K₄SnSe₄ (Pnma, #62)
functional: r2SCAN+rVV10 shifted to the HSE06 gap
index of refraction for a-polarized light (589 nm): 2.18
real part of the refractive index for E ∥ b at 589 nm: 2.14
nc(589 nm): 2.18

C₈H₉BrO₂ (Pnma, #62)
functional: r2SCAN+rVV10
mean Bader effective charge QB of C: 0.23 e
mean Bader effective charge QB of H: 0.07 e
mean Bader effective charge QB of O: -1.16 e
mean Bader effective charge QB of Br: -0.10 e

Sr₂YAlS₅ (Cmc2₁, #36)
functional: r2SCAN meta-GGA
incompressibility: 49 GPa

BaCu₂F₈ (P1̄, #2)
functional: r2SCAN meta-GGA
convex hull distance ΔE_hull: 59 meV per atom
atomization energy per atom: 3.87 eV per atom
ρ_calc: 4.49 g/cm3

Ra₃Mg₂Sb₄ (C2/m, #12)
functional: r2SCAN+rVV10
Ra 6d partial density of states at the Fermi level per eV per Ra atom: 0.079
Sb 5s partial density of states at the Fermi level per eV per Sb atom: 0.009
Sb 5p partial density of states at the Fermi level per eV per Sb atom: 0.11

Zn₃Al₄ (P6/mmm, #191)
functional: r2SCAN meta-GGA
ΔEf: 0.10 eV per atom

RbZnP (P-6m2)
functional: r2SCAN+rVV10
ΔEf: -0.55 eV per atom

AgAlTeS (Cc, #9)
functional: r2SCAN+rVV10
electron density-of-states effective mass: 0.18 m0
electron effective density of states (Nc) at 300 K: 2e+18 cm⁻³
CB1–CB2 separation: 0.39 eV
hole effective mass mh*: 0.67 m0
hole density-of-states effective mass: 0.85 m0
Nv at 300 K: 2e+19 cm⁻³

YTiAs (P4/nmm, #129)
functional: r2SCAN meta-GGA
n(As 4p) per atom summed over filled states: 3.9
occupied As 4p band center relative to the Fermi level: -3.80 eV

Pd12Zn3As (P4/mmm)
functional: r2SCAN meta-GGA
mean Bader effective charge QB of Pd: -0.16 e
mean Bader effective charge QB of Zn: 0.58 e
mean Bader effective charge QB of As: 0.20 e

Mn₃IBr₇ (Cm, #8)
functional: HSE06 hybrid DFT
theoretical bandgap Eg for a single spin orientation: 3.91 eV

NbPt₄Zn₃ (P4/mmm, #123)
functional: r2SCAN meta-GGA
mean Bader effective charge QB of Nb: 1.23 e
mean Bader effective charge QB of Pt: -0.79 e
mean Bader effective charge QB of Zn: 0.64 e